DFT results

According to r²SCAN, the (11-23) surface of V8Co (space group R-3) has a work function φ of 3.73 eV.

At the diffusion Monte Carlo on cohesion (with LDA's fixed nodes) level, tetragonal dibarium magnesium disilicate shows a DMC atomization energy per atom of 6.11 eV atom⁻¹.